DFT results

According to r2SCAN, Na₄Ti₃OsO₁₂ [Pc] has a magnetic moment per atom of 0.00 μ_B/atom. At the r2SCAN+D3 level, BiI₂Br [Pnma] shows a formation energy from the elements of -0.58 eV/atom. According to r2SCAN, SrAg₂ [P6/mmm] has a formation energy from the elements of -0.27 eV/atom. According to r2SCAN+rVV10, BaHgCl₂F [I4/mmm] has an average volume per atom of 24.2 Å³/atom. According to r2SCAN, Mg₃TeO₆ [R3] has a formation energy from the elements of -2.33 eV/atom. At the r2SCAN+rVV10 level, Ge6SiAs4 [Cm] shows a formation energy from the elements of -0.01 eV/atom. At the r2SCAN level, KCu₃S₂ [C2/m] shows a magnetic moment per atom of 0.00 μ_B/atom. According to r2SCAN, CaFeN [P42/mmc] has a formation energy from the elements of -0.71 eV/atom.